Calculated properties

## low-density amorphous InGaZnO4 (4.75 g/cm³), O atom (neighbours Zn at 1.86 Å (which has 3 O), Zn at 1.90 Å (4 O), In at 2.16 Å (6 O); 2.95 Å from the defect) at an O vacancy holding one H (charge -1; as H on metal; the missing O was bonded to 1 In and 2 Ga; nearest metals Ga at 1.6 Å, Ga at 1.8 Å, In at 2.3 Å, Zn at 3.2 Å and Zn at 3.2 Å)
r²SCAN ΔSCF results
remark: not checked against measurements; a learned potential made the glass; metals trap two of the electrons, and in HSE06 such forms are almost never as stable as charge +1; without the cell's charged background, about 0.2 eV higher per unit of positive charge
core-level O 1s binding-energy shift (relative to its element's mean in the defect-free film): -0.58 eV